DFT results

When the CaHgBr₂ (11-20) surface [R-3m] (6.2 Å thick) is calculated with HSE06, the ionization potential is 6.07 eV.
We ran LDA on the Cu₂ZnGeS₂Se₂ (010) surface [Pmn2₁] (13.2 Å thick) and found that its ionization potential is 5.15 eV.
When a sheet of Sb4S2SeTe3 [Cm] (2 layers) is calculated with HSE06+D3(BJ) (remark: doubtful), the ionization potential is 6.29 eV.
When the Ba₂CdZnO₂S₂ (11-20) surface [P3m1] (8.2 Å thick) is calculated with PBEsol, the ionization potential is 4.47 eV.